Calculated properties

Ba1 Ge1 P2 S6 [P2_1, No. 4] by r2SCAN+rVV10 => lowest optical vibration at Γ 50 cm⁻¹, highest vibration at Γ, with the longitudinal shift 625 cm⁻¹, least principal static permittivity 9.24
Li2 Si1 Te4 Zn1 [I-42m, No. 121] by r2SCAN+rVV10 => lowest optical vibration at Γ 53 cm⁻¹, highest vibration at Γ, with the longitudinal shift 389 cm⁻¹
CsGaSe2-mC16 by r2SCAN+rVV10 => lowest optical vibration at Γ 30 cm⁻¹, highest vibration at Γ, with the longitudinal shift 290 cm⁻¹
Ag1 H2 Pd2 [P3m1, No. 156] by r²SCAN => lowest optical vibration at Γ 53 cm⁻¹, highest vibration at Γ, without the longitudinal shift 1066 cm⁻¹
Cl1 Pb1 S1 Tl1 [P-1, No. 2] by r2SCAN+rVV10 => lowest optical vibration at Γ 25 cm⁻¹, highest vibration at Γ, with the longitudinal shift 293 cm⁻¹
La1 S2 Tl1 [R-3m, No. 166] by r2SCAN+rVV10 => lowest optical vibration at Γ 45 cm⁻¹, highest vibration at Γ, with the longitudinal shift 277 cm⁻¹, lowest polar vibration 45 cm⁻¹, static birefringence 0.69
gallium(I) tetrachloroaluminate [P4/n, No. 85] by r2SCAN+D4 => lowest optical vibration at Γ 27 cm⁻¹, highest vibration at Γ, with the longitudinal shift 516 cm⁻¹
Au1 Na1 Se1 [Pnma, No. 62] by r2SCAN+rVV10 => lowest optical vibration at Γ 18 cm⁻¹, highest vibration at Γ, with the longitudinal shift 243 cm⁻¹
Li2Si7O15 [Aem2] by r2SCAN+rVV10 => lowest optical vibration at Γ 42 cm⁻¹, highest vibration at Γ, with the longitudinal shift 1247 cm⁻¹
O2 Pb1 Sr1 [P2_1/m, No. 11] by r2SCAN+rVV10 => lowest optical vibration at Γ 50 cm⁻¹, highest vibration at Γ, with the longitudinal shift 601 cm⁻¹, least principal static permittivity 8.70
ScPS4 [P4/nbm] by r2SCAN+D4 => lowest optical vibration at Γ 93 cm⁻¹, highest vibration at Γ, with the longitudinal shift 589 cm⁻¹, least principal static permittivity 4.89
Ba2TiS4 [Pnma] by r2SCAN+rVV10 => lowest optical vibration at Γ 33 cm⁻¹, highest vibration at Γ, with the longitudinal shift 505 cm⁻¹
Al1 K1 Te2 [I4/mcm, No. 140] by r2SCAN+rVV10 => lowest optical vibration at Γ 62 cm⁻¹, highest vibration at Γ, with the longitudinal shift 345 cm⁻¹
Pb2SnF6 [Pcc2] by r2SCAN+rVV10 => lowest optical vibration at Γ 22 cm⁻¹, highest vibration at Γ, with the longitudinal shift 440 cm⁻¹, least principal static permittivity 14.98
B1 zirconium(III) nitride by r²SCAN => lowest optical vibration at Γ 488 cm⁻¹, highest vibration at Γ, without the longitudinal shift 488 cm⁻¹
Bi1 Rb1 Te2 [R-3m, No. 166] by r2SCAN+rVV10 => lowest optical vibration at Γ 53 cm⁻¹, highest vibration at Γ, with the longitudinal shift 144 cm⁻¹
cadmium telluromolybdate [P-42_1m, No. 113] by r2SCAN+D4 => lowest optical vibration at Γ 44 cm⁻¹, highest vibration at Γ, with the longitudinal shift 979 cm⁻¹, least principal static permittivity 7.49
lead chloroiodide [Pnma, No. 62] by r2SCAN+rVV10 => lowest optical vibration at Γ 14 cm⁻¹, highest vibration at Γ, with the longitudinal shift 205 cm⁻¹
Cl1 O6 Ta1 Te2 [P-1, No. 2] by r2SCAN+rVV10 => lowest optical vibration at Γ 39 cm⁻¹, highest vibration at Γ, with the longitudinal shift 997 cm⁻¹, least principal static permittivity 12.09
elpasolite cesium lithium lanthanum chloride by r2SCAN+rVV10 => lowest optical vibration at Γ 29 cm⁻¹, highest vibration at Γ, with the longitudinal shift 295 cm⁻¹
Al1 As3 Cd1 Si1 [C222_1, No. 20] by r2SCAN+rVV10 => lowest optical vibration at Γ 49 cm⁻¹, highest vibration at Γ, with the longitudinal shift 419 cm⁻¹
LS2 [Ccc2, No. 37] by r2SCAN+rVV10 => lowest optical vibration at Γ 129 cm⁻¹, highest vibration at Γ, with the longitudinal shift 1269 cm⁻¹
As2 Ba2 Zn1 [Ibam, No. 72] by r2SCAN+rVV10 => lowest optical vibration at Γ 67 cm⁻¹, highest vibration at Γ, with the longitudinal shift 200 cm⁻¹
Al1 Cd1 Cl4 [P-1, No. 2] by r2SCAN+rVV10 => lowest optical vibration at Γ 24 cm⁻¹, highest vibration at Γ, with the longitudinal shift 536 cm⁻¹
H3 Ir1 Mg1 [Cmcm, No. 63] by PBEsol => lowest optical vibration at Γ 117 cm⁻¹, highest vibration at Γ, without the longitudinal shift 1994 cm⁻¹, frequency of H in step with its own copies 1160 cm⁻¹
Cu1 K1 Se1 [P6_3/mmc, No. 194] by r2SCAN+rVV10 => lowest optical vibration at Γ 54 cm⁻¹, highest vibration at Γ, with the longitudinal shift 218 cm⁻¹
lithium borofluoride [Cc, No. 9] by r2SCAN+rVV10 => lowest optical vibration at Γ 9 cm⁻¹, highest vibration at Γ, with the longitudinal shift 1159 cm⁻¹
Na2GeBr4 [Fmm2] by r2SCAN+rVV10 => lowest optical vibration at Γ 42 cm⁻¹, highest vibration at Γ, with the longitudinal shift 224 cm⁻¹, mean frequency of the polar vibrations 93 cm⁻¹
antimony sulphoiodide [P3m1, No. 156] by r2SCAN+rVV10 => lowest optical vibration at Γ 64 cm⁻¹, highest vibration at Γ, with the longitudinal shift 260 cm⁻¹, mean frequency of the polar vibrations 71 cm⁻¹
Pd2 Se3 Tl1 [R-3m, No. 166] by r2SCAN+rVV10 => lowest optical vibration at Γ 43 cm⁻¹, highest vibration at Γ, with the longitudinal shift 246 cm⁻¹
F2 O5 Te3 [P2_1, No. 4] by r2SCAN+rVV10 => lowest optical vibration at Γ 48 cm⁻¹, highest vibration at Γ, with the longitudinal shift 820 cm⁻¹, least principal static permittivity 15.38
K2 Ni1 Se2 [Immm, No. 71] by r2SCAN+rVV10 => lowest optical vibration at Γ 69 cm⁻¹, highest vibration at Γ, with the longitudinal shift 287 cm⁻¹